crystal	system	method	remark	zinc 2p core-level binding energy minus its mean value in the film without defects [eV]
amorphous InGaZnO$_{4}$ quenched at 3 K/ps	Zn atom (with a share of the trapped electrons; neighbours O at 1.92, 2.09 and 2.11 Å; nearest metal Ga at 2.44 Å; 1.77 Å from the defect) at an O vacancy (charge 0; the missing O was bonded to 1 Ga and 2 Zn; nearest metals Ga at 1.4 Å, Zn at 1.8 Å, Zn at 1.9 Å, Ga at 2.9 Å and Ga at 3.0 Å)	r2SCAN ΔSCF	not checked against measurements; a learned potential made the glass	0.05